Computed values

With HSE06 hybrid DFT, we obtain for a lithium substitutional on gold (LiAu) (next to 12 Pd) in intermetallic Pd₈Au₃ [C2/m] (1 in 9) (remark: doubtful: the cells may differ in a second way, such as a distortion that only some of them made, so their differences needn't come from the stated change) a density of states within about 0.4 eV of the Fermi energy of 0.848 states/eV per atom.

With r2SCAN+SOC, we obtain for a neutral Cl-on-Zr antisite in a sheet of ZrCl (36-atom cell) a density of states within about 0.4 eV of the Fermi energy of 0.444 states/eV per atom.

Calculations on a neutral missing cobalt atom (VCo) (site 1 of 2) in intermetallic MgCo [Fd3̄m] (24-atom cell) with TM yield a density of states within about 0.4 eV of the Fermi energy of 0.829 states/eV per atom, a DOS spin polarization near EF of -46.46 %, a net spin magnetic moment per cell of 15.99 μ_B and a maximum site-projected spin moment of 1.700 μ_B.

Calculations on a scandium substitutional on yttrium (ScY) (6-fold site) in intermetallic YNi₃Ga₂ [P6/mmm] (1 in 6) with MGGAC yield a density of states within about 0.4 eV of the Fermi energy of 0.525 states/eV per atom.

With r2SCAN+SOC, we obtain for a cobalt substitutional on nickel (CoNi) in intermetallic Hf₃PdNi₂Al₃ [P6̄2m] (25% Co) a density of states within about 0.4 eV of the Fermi energy of 0.404 states/eV per atom.

Calculations on Fe substituting for Pd in PdIn [Pm-3m] (6.25% Fe) with DFT (PBEsol) yield a density of states within about 0.4 eV of the Fermi energy of 0.395 states/eV per atom, a DOS spin polarization near EF of -8.18 % and a maximum site-projected spin moment of 2.333 μ_B.

With DFT (PBEsol), we obtain for Sc substituting for Ti in Ti3Sn [Pm-3m] (16.7% Sc) a density of states within about 0.4 eV of the Fermi energy of 1.448 states/eV per atom.

With r2SCAN meta-GGA, we obtain for Mg3SiO [Imma] a density of states within about 0.4 eV of the Fermi energy of 0.059 states/eV per atom.

Calculations on a neutral H interstitial in Hf3Cu4Si4 [C2/m] (33-atom cell) with DFT-LDA yield a density of states within about 0.4 eV of the Fermi energy of 0.384 states/eV per atom.

Calculations on CSi₄ [Imm2] with rev-vdW-DF2 yield a density of states within about 0.4 eV of the Fermi energy of 0.072 states/eV per atom.

Calculations on intermetallic La₂ScPt₄Al₃ [P4̄m2] with HSE06 hybrid DFT yield a density of states within about 0.4 eV of the Fermi energy of 0.551 states/eV per atom.

Calculations on Pd5Au2Ag [Pbam] with EV93 yield a density of states within about 0.4 eV of the Fermi energy of 1.071 states/eV per atom.